Simulation summary

r²SCAN+U run on BaV(PO4)2 (P-1) finished: mean Bader basin volume (Ba) = 24.4 Å³, mean Bader basin volume (V) = 6.7 Å³, mean Bader basin volume (P) = 2.8 Å³, mean Bader basin volume (O) = 15.2 Å³
DFT (r2SCAN) run on monoclinic Hf2Mo2C3 (C2/m) finished: elastic constant (C44) = 140 GPa, elastic constant (C55) = 80.1 GPa, elastic constant (C66) = 195 GPa, elastic constant (C15) = 48.4 GPa, elastic constant (C25) = -0.6 GPa, elastic constant (C35) = 51.0 GPa
DFT (r2SCAN) run on monoclinic Ca3Ag4Sn2 (C2/m) finished: volume = 24.4 Å³/atom
DFT (r2SCAN) run on tetragonal PrCo2B2 (I4/mmm) finished: mean interband ε2 from 800 to 2500 nm = 23